We ran DFT-r2SCAN on monoclinic InBiS4 (space group P2/c, No. 13) and found that its mean distance d_avg of the 3 nearest atoms from the S site is 2.612 angstrom.
When tetragonal CsCa4P2As (space group P4/mmm, No. 123) is calculated with DFT-HSE06, the volume is 35 Å³/atom.